{"compound": "orthorhombic Pb4SeTeS2", "space_group": "#65", "method": "MS2", "remark": "doubtful: it includes the strain energy of another functional's geometry", "E_mix (ref. Pb4SeTe3 and Pb4SeS3, both Cmmm) [meV per atom]": 37.56}